With vdW-DF3-opt2, we obtain for tetragonal Li₅PS (P4/mmm) an atomic volume of 14 Å³/atom.
With r²SCAN, we obtain for cubic barium tungsten oxide (Ba₃WO₆) (Fm3̄m) (under 10 GPa pressure) a reciprocal of the direction-averaged inverse hole effective mass of 0.729 m_e.